Computed values

r2SCAN-L run on RuN2 (Pnnm), +4.5% strain along [001], no Poisson relaxation (remark: doubtful: the average over energy may be far from the value at the Fermi level itself, and can even change the other way) finished: mean density of states in a window of roughly ±0.2 eV centred on EF = 0.475 states/eV per atom